First-principles data

- LiCa2AgCl6 (R3), +1% biaxial strain in the (0001) plane: HSE electron effective mass 0.48 m₀
- MnCo2Tl3 (P4/mmm): HSE density of states within about 0.2 eV of the Fermi energy 0.337 states/eV per atom, spin polarisation near the Fermi level -9.32 %, largest local magnetic moment (spin contribution) 4.697 Bohr magnetons
- Si6C5Sn (P3m1), P = 1.5 GPa: vdW-DF-C09 computed band gap Eg 0.0 eV
- Ta4CoAl3 (Cm): HISS computed band gap Eg 0.0 eV
- carbon dioxide (P42/mnm), P = 1 GPa: DD-RSH-CAM computed band gap Eg 12.2 eV
- Cs2In3I2Br3 (C2/m): GGA-PBEsol electron effective mass 0.77 m₀
- CdFeIr2 (Fm-3m): DFT-LDA density of states within about 0.2 eV of the Fermi energy 0.536 states/eV per atom, mean carrier speed at the Fermi energy 4.102 10⁵ m/s, spin polarisation near the Fermi level 60.21 %, largest local magnetic moment (spin contribution) 3.071 Bohr magnetons
- WMo3N4 (C2/m), -1% [001] uniaxial strain: GGA-PBEsol density of states within about 0.2 eV of the Fermi energy 0.442 states/eV per atom, strain energy Es 1.716 meV atom⁻¹, applied uniaxial stress (σ > 0 for tension) -5.329 GPa